DFT results

BIO2F2 in Cc by r²SCAN+D4 → ρ_calc 4.12 g/cm^3, decomposition energy ΔEd (compound minus competing phases) 38 meV/atom
SrCd2SbP in P2_1/m by r²SCAN+rVV10 → ρ_calc 5.77 g/cm^3, decomposition energy ΔEd (compound minus competing phases) 25 meV/atom, cohesion energy 2.86 eV/atom
AlSnO(BO3) in Pnma by r2SCAN meta-GGA → ρ_calc 4.60 g/cm^3, decomposition energy ΔEd (compound minus competing phases) -26 meV/atom, cohesion energy 6.03 eV/atom
FrV3O6(TeO3)2 in P6_3 by r2SCAN meta-GGA → ρ_calc 5.19 g/cm^3, decomposition energy ΔEd (compound minus competing phases) 6 meV/atom
Li2BaSn in Pmmn by r²SCAN+rVV10 → ρ_calc 4.00 g/cm^3, cohesion energy 2.80 eV/atom, D(EF) 0.067 per eV per atom
MgTaON in P6_3mc by r2SCAN meta-GGA → ρ_calc 9.68 g/cm^3, cohesion energy 6.27 eV/atom
Si17N21 in C2/m by r2SCAN meta-GGA → ρ_calc 3.05 g/cm^3, decomposition energy ΔEd (compound minus competing phases) 45 meV/atom, cohesion energy 5.93 eV/atom
NiP8 in C2/m by r²SCAN+rVV10 → ρ_calc 3.20 g/cm^3, cohesion energy 3.81 eV/atom